DFT results

Ba<sub>9</sub>Y<sub>2</sub>Si<sub>6</sub>O<sub>24</sub> in R-3, #148 by hybrid DFT (HSE06) => calculated E<sub>gap</sub> 6.27 eV